DFT results

We ran hybrid DFT (HSE06) on the Si–Zn complex (Si<sub>Al</sub>–Zn<sub>Al</sub>) in corundum (Al<sub>2</sub>O<sub>3</sub>) (charge +1, spin 1/2, about C1 symmetry, nucleus: O with 3 Al at 1.84 to 1.95 Å and 1 Zn at 1.92 Å, 2.7 Å from the atom with the most spin) and found that its principal component of A(¹⁷O) with the smallest absolute value is 3.69 MHz, its intermediate-magnitude principal value of the ¹⁷O hyperfine tensor is 3.85 MHz, its largest-magnitude principal value of the ¹⁷O hyperfine tensor is -78.8 MHz and its core-polarization contribution to the ¹⁷O isotropic hyperfine coupling constant is 22.9 MHz.
When the Ag–Na complex (Ag<sub>Zn</sub>–Na<sub>Zn</sub>) in B4 ZnO (charge -1, spin 1/2, about Cs symmetry, nucleus: O with 2 Zn at 1.92 Å, 1 Ag at 2.02 Å and 1 Na at 2.25 Å, 2.02 Å from the atom with the most spin) is calculated with hybrid DFT (HSE06) (remark: sensitive to the k-mesh), the principal component of A(¹⁷O) with the smallest absolute value is 9.72 MHz, the intermediate-magnitude principal value of the ¹⁷O hyperfine tensor is 10.4 MHz, the largest-magnitude principal value of the ¹⁷O hyperfine tensor is -129 MHz and the core-polarization contribution to the ¹⁷O isotropic hyperfine coupling constant is 39.6 MHz.
When the Fe–S complex (Fe<sub>Ga</sub>–S<sub>O</sub>) in β-Ga<sub>2</sub>O<sub>3</sub> (C2/m, No. 12) (charge +2, spin 5/2, on the O site with 3 Ga at a mean 1.91 Å and the Ga site with 6 O at a mean 2.00 Å, about C1 symmetry, nucleus: O with 3 Ga at 1.88 to 2.11 Å and 1 Fe at 1.95 Å, 1.95 Å from the atom with the most spin) is calculated with hybrid DFT (HSE06), the principal component of A(¹⁷O) with the smallest absolute value is -7.73 MHz, the intermediate-magnitude principal value of the ¹⁷O hyperfine tensor is -8.32 MHz, the largest-magnitude principal value of the ¹⁷O hyperfine tensor is -18.8 MHz and the core-polarization contribution to the ¹⁷O isotropic hyperfine coupling constant is 3.81 MHz.
When N on O's site next to interstitial Li in monoclinic HfO2 (P21/c) (charge -1, spin 1/2, on the O site with 4 Hf at a mean 2.20 Å, about C1 symmetry, nucleus: O with 1 Li at 2.03 Å and 4 Hf at 2.14 to 2.30 Å, 3.93 Å from the atom with the most spin) is calculated with hybrid DFT (HSE06) (remark: this charge is never the stable one), the principal component of A(¹⁷O) with the smallest absolute value is -2.82 MHz, the intermediate-magnitude principal value of the ¹⁷O hyperfine tensor is -3.65 MHz, the largest-magnitude principal value of the ¹⁷O hyperfine tensor is -14.9 MHz and the core-polarization contribution to the ¹⁷O isotropic hyperfine coupling constant is 2.13 MHz.
We ran hybrid DFT (HSE06) on the Y–H complex (Y<sub>Zr</sub>–H<sub>i</sub>) in monoclinic ZrO<sub>2</sub> (charge +1, spin 1/2, about C1 symmetry, nucleus: O with 3 Zr at 2.14 to 2.17 Å and 1 O at 2.31 Å, 2.31 Å from the atom with the most spin) (remark: a lower, rearranged state exists) and found that its principal component of A(¹⁷O) with the smallest absolute value is 10.5 MHz, its intermediate-magnitude principal value of the ¹⁷O hyperfine tensor is 11.5 MHz, its largest-magnitude principal value of the ¹⁷O hyperfine tensor is -196 MHz and its core-polarization contribution to the ¹⁷O isotropic hyperfine coupling constant is 59.4 MHz.
We ran hybrid DFT (HSE06) on the Al–O complex (Al<sub>Si</sub>–O<sub>C</sub>) in 4H-SiC (4H polytype, charge 0, spin 1/2, on the hexagonal site of C and the quasi-cubic site of Si, about C1 symmetry, nucleus: O with 2 Si at 1.77 to 1.78 Å and 1 Al at 1.94 Å, part of the defect, 2.58 Å from the atom with the most spin) and found that its principal component of A(¹⁷O) with the smallest absolute value is -160 MHz, its intermediate-magnitude principal value of the ¹⁷O hyperfine tensor is -160 MHz, its largest-magnitude principal value of the ¹⁷O hyperfine tensor is -187 MHz and its core-polarization contribution to the ¹⁷O isotropic hyperfine coupling constant is 4.49 MHz.
We ran hybrid DFT (HSE06) on the F–Zr complex (F<sub>O</sub>–Zr<sub>Y</sub>) in cubic Y<sub>2</sub>O<sub>3</sub> (charge +1, spin 1/2, on the Y site with 6 O at a mean 2.28 Å, about C1 symmetry, nucleus: O with 1 Zr at 2.06 Å and 3 Y at 2.27 to 2.33 Å, 2.06 Å from the atom with the most spin) and found that its principal component of A(¹⁷O) with the smallest absolute value is -5.05 MHz, its intermediate-magnitude principal value of the ¹⁷O hyperfine tensor is -5.43 MHz, its largest-magnitude principal value of the ¹⁷O hyperfine tensor is -23.0 MHz and its core-polarization contribution to the ¹⁷O isotropic hyperfine coupling constant is 3.53 MHz.
We ran hybrid DFT (HSE06) on a Co dopant on a Hf site in ordered Hf<sub>0.5</sub>Zr<sub>0.5</sub>O<sub>2</sub> (Pc, No. 7) (polar orthorhombic phase, Hf and Zr in alternate (001) planes, charge -2, spin 3/2, about C1 symmetry, nucleus: O with 1 Zr at 2.05 Å, 1 Hf at 2.07 Å and 1 Co at 2.08 Å, 2.08 Å from the atom with the most spin) and found that its principal component of A(¹⁷O) with the smallest absolute value is -9.36 MHz, its intermediate-magnitude principal value of the ¹⁷O hyperfine tensor is -9.92 MHz, its largest-magnitude principal value of the ¹⁷O hyperfine tensor is -16.1 MHz and its core-polarization contribution to the ¹⁷O isotropic hyperfine coupling constant is 1.21 MHz.
When a Fe dopant on a La site in hexagonal La<sub>2</sub>O<sub>3</sub> (P-3m1, No. 164) (charge +2, spin 7/2, about Cs symmetry, nucleus: O with 5 La at 2.64 to 2.78 Å and 3 O at 2.66 to 3.02 Å, 3.28 Å from the atom with the most spin, mean of 2 alike) is calculated with hybrid DFT (HSE06), the principal component of A(¹⁷O) with the smallest absolute value is 10.6 MHz, the intermediate-magnitude principal value of the ¹⁷O hyperfine tensor is 10.8 MHz, the largest-magnitude principal value of the ¹⁷O hyperfine tensor is -41.1 MHz and the core-polarization contribution to the ¹⁷O isotropic hyperfine coupling constant is 14.9 MHz.
When an oxygen–silicon divacancy (V<sub>O</sub>–V<sub>Si</sub>) in zircon (ZrSiO<sub>4</sub>) (charge -3, spin 1/2, about Cs symmetry, nucleus: O with 1 Si at 1.62 Å and 2 Zr at 2.15 to 2.25 Å, 2.15 Å from the atom with the most spin) is calculated with hybrid DFT (HSE06), the principal component of A(¹⁷O) with the smallest absolute value is -32.0 MHz, the intermediate-magnitude principal value of the ¹⁷O hyperfine tensor is -32.5 MHz, the largest-magnitude principal value of the ¹⁷O hyperfine tensor is -37.1 MHz and the core-polarization contribution to the ¹⁷O isotropic hyperfine coupling constant is 0.21 MHz.
We ran hybrid DFT (HSE06) on a vanadium dopant on a Hf site in HfSiO<sub>4</sub> (I4<sub>1</sub>/amd, No. 141) (charge -1, spin 1, about Cs symmetry, nucleus: O with 1 Si at 1.59 Å and 1 Hf at 2.00 Å, 2.7 Å from the atom with the most spin) and found that its principal component of A(¹⁷O) with the smallest absolute value is -4.95 MHz, its intermediate-magnitude principal value of the ¹⁷O hyperfine tensor is -5.03 MHz, its largest-magnitude principal value of the ¹⁷O hyperfine tensor is -10.4 MHz and its core-polarization contribution to the ¹⁷O isotropic hyperfine coupling constant is 1.03 MHz.
We ran hybrid DFT (HSE06) on an Ag dopant on a Ge site in tetragonal GeO<sub>2</sub> (charge -1, spin 1, about D2h symmetry, nucleus: O with 2 Ge at 1.82 to 1.84 Å and 1 Ag at 2.06 Å, 2.06 Å from the atom with the most spin, mean of 4 alike) and found that its principal component of A(¹⁷O) with the smallest absolute value is -26.2 MHz, its intermediate-magnitude principal value of the ¹⁷O hyperfine tensor is -26.6 MHz, its largest-magnitude principal value of the ¹⁷O hyperfine tensor is -71.9 MHz and its core-polarization contribution to the ¹⁷O isotropic hyperfine coupling constant is 12.0 MHz.
We ran hybrid DFT (HSE06) on the Ge–Na complex (Ge<sub>Si</sub>–Na<sub>i</sub>) in low quartz (SiO<sub>2</sub>) (charge 0, spin 1/2, about C1 symmetry, nucleus: O with 1 Si at 1.60 Å, 1 Ge at 1.84 Å and 1 Na at 2.34 Å, 1.84 Å from the atom with the most spin) (remark: this charge is never the stable one) and found that its principal component of A(¹⁷O) with the smallest absolute value is -16.8 MHz, its intermediate-magnitude principal value of the ¹⁷O hyperfine tensor is -16.9 MHz, its largest-magnitude principal value of the ¹⁷O hyperfine tensor is -29.8 MHz and its core-polarization contribution to the ¹⁷O isotropic hyperfine coupling constant is 2.82 MHz.
When the Mg–vacancy complex (Mg<sub>Ti</sub>–V<sub>O</sub>) in tetragonal SrTiO<sub>3</sub> (charge +1, spin 1/2, on the O site with 4 Sr and 2 Ti at a mean 2.49 Å, about C1 symmetry, nucleus: O with 2 Ti at 1.90 to 2.05 Å and 2 Sr at 2.62 to 2.68 Å, 2.85 Å from the atom with the most spin) is calculated with hybrid DFT (HSE06) (remark: this charge is never the stable one; some of the distortion may be the host's own), the principal component of A(¹⁷O) with the smallest absolute value is 0.49 MHz, the intermediate-magnitude principal value of the ¹⁷O hyperfine tensor is 0.55 MHz, the largest-magnitude principal value of the ¹⁷O hyperfine tensor is -15.4 MHz and the core-polarization contribution to the ¹⁷O isotropic hyperfine coupling constant is 4.58 MHz.